First-principles data

the gas-phase oxidative addition RhCl(PF3)2 + NH3 → RhH(NH2)Cl(PF3)2 | ωB97X-D3(BJ) | S(TS) − S(separated reactants) at 298 K and 1 bar on the singlet spin surface -157.6 J/(mol K) | ZPVE term in the enthalpy barrier for the singlet channel with respect to infinitely separated reactants -2.7 kJ/mol
reaction Ru(C6H6)(tmm)(g) + 4 (CH3)2NNH2(g) → Ru(s) + C6H6(g) + 4 CH3NCH2(g) + 4 HCN(g) + 7 H2(g), tmm: trimethylenemethane | optB88-vdW//rev-vdW-DF2 (remark: this method missed its lab check, putting depositions too far uphill) | reaction energy without zero-point or thermal corrections 5.14 eV | reaction free energy at 200 °C with each gas at 1 bar -4.45 eV | reaction free energy at 300 °C with each gas at 1 bar -6.03 eV | reaction free energy at 400 °C with each gas at 1 bar -7.64 eV
germanium-doped P6₃mc GaN with 2.08% substitution on the gallium sublattice (9.2×10²⁰ dopant atoms/cm³), periodically doped with neutral impurities, r2SCAN cell parameters from before doping, excluding SOC | LAK on r2SCAN geometries (remark: the same calculation in HSE06 missed its lab check) | band-filling shift of the absorption edge for as many electrons in the rigid bands of the dopant-free host 1.290 eV | electron optical mass (pristine host, rigid-band model, same carrier concentration) 0.420 m₀ | unscreened intraband plasma energy ħω_p of the dopant-free host with the Fermi level rigidly shifted to the same electron density 1.73 eV
acetic acid adsorbed on bare Cu(100), coverage 0.99 per nm², intact | vdW-DF2 | shortest adsorbate–surface O–Cu distance 2.23 Å
additional C atom in a-Ti42Si8N50, average over simulation cells, without tunneling correction | PBEsol + harmonic transition-state theory on rescaled r2SCAN geometries and vibrations (remark: not checked against measurements; the glass itself settled at a saddle, which makes this unsure; a site's energy may be too low, if the glass itself settled; for H in metallic glasses such barriers are mostly above the measured ones; a learned potential made the glass; may be off by several orders of magnitude) | log10 diffusivity (m²/s, 25 °C) -64.5 | log10 diffusivity (m²/s, 100 °C) -52.9 | log10 diffusivity (m²/s, 400 °C) -32.2
amorphous In-Zn oxide (In:Zn = 1:5), Zn atom (bonded to 3 O; to 4 O without the defect; 2.64 Å from the defect) at an O vacancy holding one H (charge +1; as H on metal; the missing O was bonded to 4 Zn; nearest metals Zn at 2.0 Å, Zn at 2.1 Å, Zn at 2.2 Å, Zn at 2.6 Å and Zn at 3.6 Å) | HSE06 on r2SCAN geometries (remark: such values missed their lab check; a learned potential made the glass; includes a lasting rearrangement of the glass) | ⁶⁷Zn NMR quadrupolar coupling parameter C_Q 49.0 MHz
Mg/Si co-substituted wurtzite AlN with cation-site fractions of 8.33% Mg and 8.33% Si, (0001) thin film under 0% biaxial strain, one quasirandom Al40Mg4Si4N48 supercell | r2SCAN+rVV10 | ECN(Al) 3.9 | average first-shell bond length of Al 1.885 Å | ECN(Mg) 4.0 | average first-shell bond length of Mg 2.024 Å | ECN(Si) 3.9 | average first-shell bond length of Si 1.780 Å
a-InGaZnO (In:Ga:Zn = 3:1:1), O atom (bonded to 4 In; 3.37 Å from the defect) at an O vacancy (charge +2; the missing O was bonded to 4 In; nearest metals In at 2.4 Å, Ga at 2.4 Å, In at 2.6 Å, In at 2.7 Å and In at 2.7 Å) | DFT-r2SCAN (remark: not checked against measurements; a learned potential made the glass; the structure isn't a minimum in HSE06; without the cell's charged background, about 0.2 eV higher per unit of positive charge; with the core hole its sign may differ) | initial-state O 1s binding energy relative to the average for oxygen in the defect-free film -0.32 eV | defect-induced initial-state shift in the O 1s binding energy of the same atom 0.17 eV